Simulation summary

C (Fd-3m), Ca on C's site, charge -1, 1 unpaired electron, no free-carrier scattering, 1e20 defects/cm³ | HSE06 (partly with r²SCAN force constants) + T-matrix and Boltzmann transport (remark: the same calculation in r2SCAN missed its lab check on dopants that give free carriers; leaves out scattering by the defect's spin or reorientation; from a small supercell, whose images affect the defect strongly) | average inverse relaxation time for phonon-defect scattering at 4 THz (mass term only): 0.25 ns⁻¹ | average inverse relaxation time for phonon-defect scattering at 6 THz (mass term only): 1.6 ns⁻¹ | average inverse relaxation time for phonon-defect scattering at 8 THz (mass term only): 7.5 ns⁻¹ | average inverse relaxation time for phonon-defect scattering at 12 THz (mass term only): 140 ns⁻¹ | average inverse relaxation time for phonon-defect scattering at 16 THz (mass term only): 130 ns⁻¹ | average inverse relaxation time for phonon-defect scattering at 24 THz (mass term only): 69 ns⁻¹
non-crystalline InGaZnO4, O atom (bonded to 1 In, 2 Ga and 1 Zn; 3.63 Å from the defect) at interstitial H (charge -1; as a hydroxyl; nearest metals Zn at 2.4 Å, Ga at 2.7 Å, In at 2.8 Å, In at 2.9 Å and Zn at 3.3 Å) | HSE06 on r²SCAN geometries (remark: such values missed their lab check; a learned potential made the glass; metals trap two of the electrons, and in HSE06 such forms are almost never as stable as charge +1; includes a lasting rearrangement of the glass) | nuclear quadrupole coupling constant C_Q of ¹⁷O: 2.57 MHz
monoclinic HfO2(001) (aminated, bridging NH2: 3.8 nm⁻², bridging OH: 3.8 nm⁻²), full inhibitor layer of aniline (bound by aniline + NH2* → C6H6N* + NH3), 1.06 nm² slab cell, inhibitor loading 3.8 molecules/nm² | HSE06-D3(BJ)//r²SCAN+rVV10 (remark: r2SCAN+rVV10 missed its lab check on layers' densities and losses; the slab has a lower form) | average energy change of the reaction per molecule: -0.26 eV | ΔE_rxn for re-adsorbing the most weakly bound molecule: -0.37 eV
silicon (100)-(2×1) whose dimers each hold one OH and one hydrogen, all OH on the same side of the row, after 2.5 OH per nm² are replaced by fluorine, removal of one surface atom as SiF(g), simulation cell with a 1.18 nm² cross-section parallel to the surface | r²SCAN+rVV10 (remark: not checked against measurements; an upper bound) | energy of removal at the most favourable site found, using surface ligands where any are needed: 6.16 eV
wurtzite ZnO (P63mc), Nb on Zn's site, charge +3, no free-carrier scattering, 1e20 defects/cm³ | HSE06 (partly with r²SCAN force constants) + T-matrix and Boltzmann transport (remark: the same calculation in r2SCAN missed its lab check on dopants that give free carriers; the defect's scattering is probably a little low; the change in the bonds probably reaches beyond the atoms calculated; the longest shear waves are probably too slow) | ⟨τ_ph-def⁻¹⟩ at 0.5 THz: 0.21 ns⁻¹ | ⟨τ_ph-def⁻¹⟩ at 1 THz: 2.2 ns⁻¹
H_i near the interface of Al0.25Ga0.75N grown pseudomorphically on GaN(0001), 2.7 Å into the GaN from interface 1, the Ga face, (0001), of GaN against Al0.25Ga0.75N, bonded to 1 Ga + 1 N at charge +1, bonded to 3 Ga at charge -1 | HISS (remark: one site in one model; the same calculation in HSE06 missed its lab check) | defect transition level (+1/-1) above E_V of GaN: 3.34 eV
GaAs, Si_{i}, defect charge of +2 | HSE (remark: from a small supercell, whose images affect the defect strongly) | direction-independent on-site spring constant k of silicon: 6.5 eV/Å²
clean W(110), HfCl4 adsorbed on a full inhibitor layer of 3-hexyne (bound by hexyne → C6H9* + ½ H2; 3.4 per nm²), less one molecule per cell,, cell footprint 1.48 nm² | r²SCAN+rVV10 | nearest-neighbour distance from the molecule's Cl to surface W: 3.36 Å | vertical distance of the precursor's Hf above the undisturbed layer's highest heavy atom: 1.2 Å | total Bader charge of the adsorbed molecule: -0.06 e
single Ta atom on free-standing ML 1H-MoS2 with an in-plane S divacancy, both vacancies in the top face at adjacent sites | RPBE on r²SCAN+rVV10 geometries (remark: the same calculation in r2SCAN+rVV10 missed its lab check; a lower state that displaces an atom of the sheet isn't counted) | binding energy at the global-minimum site with respect to the free atom, positive if bound: 6.14 eV | most favourable site energy, adatom on the perfect sheet taken as zero: -3.83 eV
the reaction NH3* + F* → NH2* + HF* on Al/Ir-terminated IrAl(110) | r²SCAN+rVV10//rev-vdW-DF2 (remark: not checked against measurements) | reaction energy for separately adsorbed reactants and products: 0.79 eV
reaction Ni(CO)4* → Ni(CO)3* + CO* on Al/Ni-terminated NiAl(110) precovered with 2.1 C2H5 per nm², 0.94 nm² of surface per periodic cell | r²SCAN+rVV10//rev-vdW-DF2 (remark: the same calculation in rev-vdW-DF2 missed its lab check on clean surfaces' barriers; no saddle was found on the path) | E_a,app along the proposed path (gas-phase reactant as reference): -2.22 eV
a-GaZnO (Ga:Zn = 1:5), Ga atom (neighbours O at 1.81, 1.84, 1.86 and 1.89 Å; nearest metal Zn at 2.83 Å; 3.3 Å from the defect) at interstitial H (charge 0; as H on metal; nearest metals Zn at 1.6 Å, Zn at 1.7 Å, Zn at 2.6 Å, Zn at 2.7 Å and Ga at 3.3 Å) | LAK on r²SCAN geometries (remark: a learned potential made the glass; the structure isn't a minimum in HSE06; the isotropic part lacks core polarization; this form is never the stable one in HSE06) | ⁶⁹Ga isotropic HFC constant: -23.1 MHz | principal ⁶⁹Ga hyperfine coupling constant of smallest magnitude: -21.7 MHz | principal ⁶⁹Ga hyperfine coupling constant of intermediate magnitude: -23.5 MHz | largest-magnitude principal component of the gallium-69 hyperfine interaction: -24.0 MHz